Simulation summary

rev-vdW-DF2 predicts that Rh(C2H4)2Cp adsorbed on Rh(100) (remark: an adsorbate's ring lies on the surface, and has nearly left its metal; some starts fell apart, so it may be short-lived) has a shortest bond from adsorbate Rh to surface Rh of 2.60 Å, a shortest bond from adsorbate C to surface Rh of 2.11 Å, a shortest bond from adsorbate H to surface Rh of 1.88 Å, a longest Rh-C bond length within the adsorbate of 2.27 Å, a longest C-C bond length within the adsorbate of 1.49 Å and a longest C-H bond length within the adsorbate of 1.16 Å.
transition-state theory on PBEsol predicts that a single Mn atom adsorbed on monolayer 1T-SnS2 (remark: the same calculation in r2SCAN+rVV10 missed its lab check on barriers; a closer site of lower spin may have been missed; the prefactor is assumed, and may be tenfold off) has a rate per path of hopping in the easiest direction (25 °C) of 1.3e-06 s⁻¹, a rate per path of hopping in the easiest direction (100 °C) of 0.0093 s⁻¹, a rate per path of hopping in the easiest direction (250 °C) of 250 s⁻¹ and a rate per path of hopping in the easiest direction (400 °C) of 75000 s⁻¹.
DFT (PBEsol) predicts that antipolar orthorhombic (Pbca) ZrO2 with La on 6.25% of the cation sites and compensating vacancies on 1.56% of the O sites (clamped to the polar phase's (111) plane at +2% biaxial strain, in its own lowest orientation, one quasi-random Zr30La2O63 cell) (remark: not checked against measurements) has a shortest edge of the pseudocubic cell of 5.099 Å, a middle edge of the pseudocubic cell of 5.147 Å and a longest edge of the pseudocubic cell of 5.312 Å.
DFT (r2SCAN) predicts that a Ga atom (bonded to 4 O; 3.04 Å from the defect) at an O vacancy holding one H (charge -1; as H on metal; the missing O was bonded to 1 Ga and 2 Zn; nearest metals Zn at 1.6 Å, Ga at 1.7 Å, Zn at 2.1 Å, Zn at 3.2 Å and Ga at 3.3 Å) in amorphous indium gallium zinc oxide with an atomic ratio of In:Ga:Zn = 1:1:2 (remark: not checked against measurements; a learned potential made the glass; it may ionize in a larger cell; metals trap two of the electrons, and in HSE06 such forms are almost never as stable as charge +1; without the cell's charged background, about 0.2 eV higher per unit of positive charge; with the core hole its sign may differ) has an initial-state Ga 1s binding-energy shift (relative to its element's mean in the defect-free film) of -0.17 eV and an initial-state Ga 1s binding-energy shift (relative to the same atom without the defect) of 0.04 eV.
rev-vdW-DF2 gives the band of the Si-O stretch of OH bonded to Si (mixed with the motion of the slab's own bonds; the higher in wavenumber of 2 such; 2 modes per cell) at the reacting site after the step O-H* + SiMe2(NMe2)2 → O-SiMe(NMe2)2* + CH4 on hydroxylated (101) face of α-cristobalite SiO2 with 4.9 OH nm⁻² present as single silanols (lateral cell size 1.6 nm²) (remark: such values missed their lab check in r2SCAN+rVV10; the product may have lower forms) a harmonic wavenumber (intensity-weighted mean) of 942 cm-1.
binary-encounter-Bethe (BEB) theory on G0W0 levels//ωB97X-D3(BJ) gives gaseous CoOCl2 (name: dichlorooxocobalt) (remark: not checked against measurements) an electron-impact ionization rate coefficient (Maxwellian electrons, kT = 2 eV) of 1.4e-16 m³/s, an electron-impact ionization rate coefficient (Maxwellian electrons, kT = 3 eV) of 1.5e-15 m³/s, an electron-impact ionization rate coefficient (Maxwellian electrons, kT = 5 eV) of 1.1e-14 m³/s and an electron-impact ionization rate coefficient (Maxwellian electrons, kT = 10 eV) of 6.6e-14 m³/s.
ωB97M-V/SMD//B3LYP-D4 predicts that the aqueous cleavage of the Si-C bond of SiH-CH2 at a corner of the cage Si4(CH2)6, whose other corners bear H (a cluster model of SiC) by HF (reactants plus 3 explicit H2O, etchant conc. 1 M, direct non-adduct route) (remark: this method missed its lab check) has a Gibbs energy of the reactant complex relative to the separated reactants (25 °C) of 26.9 kJ/mol, a Gibbs energy of the first transition state relative to the separated reactants (2 H transfers, 25 °C) of 183.1 kJ/mol, a Gibbs energy of the intermediate relative to the separated reactants (with the bond whole, 25 °C) of 180.1 kJ/mol, a Gibbs energy of the second transition state relative to the separated reactants (Si-F forms and Si-C breaks, 25 °C) of 183.6 kJ/mol and a Gibbs energy of the product complex relative to the separated reactants (25 °C) of -66.5 kJ/mol.
RPBE ΔSCF on r2SCAN+rVV10 geometries gives a C atom (bonded to 3 H and C; one of 4 alike) of intact adsorbed Si(OEt)4 on clean TiN(100) surface (0.86 nm⁻² coverage) (remark: its lab check passed, but had no case like this; the hole is probably overscreened in this small cell) a core-level C 1s binding energy (from the Fermi level, calibrated to one measured line) of 286.12 eV.
DFT (PBEsol) predicts that a single F adatom on Mo(100) (remark: not checked against measurements) has an adsorption energy from the free atom (negative if bound) of -5.781 eV.
RPBE on rescaled r2SCAN geometries predicts that a suspended (11-20)-oriented film, 0.68 nm in thickness, of Ru (space group No. 194) (5-atomic-layer slab, ordered N adsorption on the top side at a coverage of 5 × 10¹⁴ atoms/cm², conduction along [0001] at 300 K) (remark: not checked against measurements; functionals differ widely on its moments) has a ballistic conductance per width of 8.19 G₀/nm, a ballistic conductance per cross-sectional area of 0.928 ×10¹⁵ S/m², a ratio to the bulk's ballistic conductance per area of 0.563, a ratio to the bulk's conductivity (at the same constant relaxation time) of 0.226, a share of the ballistic conductance in the majority spin channel of 56 % and a ratio to the clean film's ballistic conductance (along the same crystal direction) of 0.690.
LAK on r2SCAN geometries predicts that a Ga atom (with a share of the trapped electrons; neighbours O at 1.87, 1.92 and 1.96 Å; nearest metal In at 3.07 Å; 1.59 Å from the defect) at an O vacancy (charge 0; the missing O was bonded to 2 In and 2 Ga; nearest metals Ga at 1.6 Å, In at 2.0 Å, In at 2.2 Å, Ga at 2.2 Å and Zn at 3.5 Å) in amorphous indium gallium zinc oxide with an atomic ratio of In:Ga:Zn = 2:3:1 (remark: such values missed their lab check; a learned potential made the glass) has a quadrupole coupling C_Q of ⁷¹Ga of 8.3 MHz and a field-gradient asymmetry η of 0.74.
r2SCAN+rVV10 predicts that the etch step (*N)2(*NH)Si(NH2) + HCl(g) → (*N)2(*NH)SiCl + NH3(g) (HCl replacing NH2) on Si3N4(0001) (β phase) covered by NH2 at 6.0 per nm² and NH at 6.0 per nm² (lateral cell area of 1.50 nm²) (remark: not checked against measurements) has a reaction energy (from the separated reactants to the separated products) of -0.46 eV, a reaction energy (from the separated reactants to the adsorbed products, before desorption) of -0.73 eV and a desorption energy of the gaseous product of 0.27 eV.
r2SCAN+rVV10 gives an O atom (in C5H7O2; bonded to C, and to C of the surface) of reacted acetylacetone (enol) (split into C5H7O2 (on C) and H (on C)) on clean, symmetrically dimerized (2×1) diamond(100) surface (0.99 nm⁻² coverage) (remark: other products may be lower) a bond length O-C of 1.44 Å, a bond length O-C (to the surface) of 1.41 Å and a height above the adsorbate-free surface's top heavy atom of 1.4 Å.
LAK on r2SCAN+rVV10 geometries gives 2H-MoS2 (P63/mmc) with a substitutional Sb_S density of 7.7×10²⁰ cm⁻³ (2.08% of the S sublattice) (layered bulk crystal, periodic neutral dopants, pristine r2SCAN+rVV10 cell, no SOC) (remark: not checked against measurements) a shift of the valence band edge on doping (aligned at the host's cores) of 0.089 eV, a spectral weight kept by the valence band edge of 95 %, a share of the valence band edge on Sb of 3.0 %, a shift of the conduction band edge on doping (aligned at the host's cores) of 0.005 eV, a spectral weight kept by the conduction band edge of 96 % and a share of the conduction band edge on Sb of 0.6 %.
HSE06 on r2SCAN+rVV10 geometries gives polar orthorhombic (Pca21) HfO2 with Ho on 12.5% of the cation sites and compensating vacancies on 3.12% of the O sites (stress-free, one quasi-random Hf28Ho4O62 cell, uniform polarization reversal with oxygen crossing the cation planes, through Pbcm) (remark: 4f levels left out) a calculated band gap (at the transition state) of 4.89 eV.
RPBE predicts that O at the Ir(111)/TiN(111) coincidence interface with N-terminated TiN (interfacial solute density of one atom per 1.02 nm², 16:13 surface cells in coincidence at 13.9°, TiN side strained by 0.8% and 0.8%) (remark: not checked against measurements; an idealized interface, with no sites tried inside the TiN) has a segregation energy from a substitutional site in bulk Ir (negative if bound) (most stable site) of -2.36 eV.